Calculated properties

We ran HSE06 on r²SCAN+rVV10 geometries on a free-standing HfO2 slab (parent phase: tetragonal P42/nmc, orientation: (112), cation layers: 8) (indexed using lattice parameters 3.6, 3.6 and 5.2 Å, applied biaxial strain of -1.5%, nothing adsorbed) (remark: this method missed its lab check; it may have no barrier to the lower form; only metastable; the k-mesh can miss a band edge) and found that its IE from the bulk valence band edge (two-face mean) is 8.02 eV. When a free-standing Hf0.5Zr0.5O2 slab (parent phase: non-polar orthorhombic Pbcn, orientation: (011), cation layers: 5) (indexed with a = 4.9 Å, b = 5.7 Å, c = 5.2 Å, alternating Hf/Zr layers, no adsorbates) is calculated with one-shot HSE06 on r²SCAN+rVV10 orbitals and geometries (remark: this method missed its lab check; it may have no barrier to the lower form; only metastable; the k-mesh can miss a band edge), the depth of the bulk valence band maximum below the higher of the two surface vacuum levels is 7.70 eV and the bulk-referenced ionization potential on the side with the lower vacuum level is 7.41 eV. When a substrate-free ZrO2 film 5 cation layers thick, cut parallel to the (-111) plane of the monoclinic P21/c crystal (6 H2O adsorbed on each surface per 44 Å² cell) is calculated with one-shot HSE06 on r²SCAN+rVV10 orbitals and geometries (remark: not checked against measurements; some molecules are loosely bound and turn easily; sensitive to the arrangement of H; the k-mesh can miss a band edge), the E_vac − E_VBM averaged over both surfaces is 7.03 eV, the average electron affinity (EA) of the top and bottom surfaces is 1.60 eV and the calculated band gap E_g (counting any surface states) is 5.42 eV.